Simulation summary

At the PBE level, hexagonal Sc3V3N8 (P-6) shows a ΔE_f of -1.05 eV atom⁻¹.
According to PBEsol, tetragonal TiNb5CN5 (P4mm) has a ΔE_f of -1.24 eV atom⁻¹.
At the PBE level, cubic lead hafnium oxide (started as Pmmm) shows a ΔE_f of -2.47 eV atom⁻¹.
According to SCAN, CaZrO2Se (P4/mmm) has a ΔE_f of -2.79 eV atom⁻¹.
According to PBEsol, tetragonal yttrium orthoniobate (YNbO4) (P-421m) has a ΔE_f of -3.19 eV atom⁻¹.
At the PET-OMAD-S (machine-learned potential) level, MgSiP2 (R-3m) shows a ΔE_f of -0.28 eV atom⁻¹.
According to LAK, hexagonal PdCo5 (P-6m2) (remark: doubtful: it includes the strain energy of another functional's geometry) has a ΔE_f of 0.06 eV atom⁻¹.
According to PBEsol, orthorhombic Hf2ZrCN2 (Imm2) (remark: doubtful: it includes the strain energy of another functional's geometry) has a ΔE_f of -1.85 eV atom⁻¹.
Experimentally, WSi2 (I4/mmm) has a formation enthalpy of -91.8 kJ/mol. At the PBEsol level, α-tungsten silicide shows a ΔE_f of -0.45 eV atom⁻¹.
Measurements on PdSi (Pnma) find a formation enthalpy of -57.7 kJ/mol, or -0.299 eV/atom (298 K). According to PET-OMAD-S (machine-learned potential), MnP-type palladium monosilicide (Pnma) has a ΔE_f of -0.63 eV atom⁻¹.
According to r2SCAN+D3(BJ), trigonal ordered In0.125Ga0.875Se0.875S0.125 (P3m1) has a ΔE_f of -0.68 eV atom⁻¹.
When ZnGeAs2 (I-42d) is measured, the formation enthalpy is -73.2 kJ/mol. At the PBEsol level, chalcopyrite zinc germanium diarsenide (I-42d) (remark: doubtful: it includes the strain energy of another functional's geometry) shows a ΔE_f of -0.11 eV atom⁻¹.